Simulation summary

formula & space group & theory & mean atomic volume [Å³/atom] \\
\hline
CrMnTe$_2$ & P4/mmm, tetragonal & PET-OMat-S (machine-learned potential) & 23.6 \\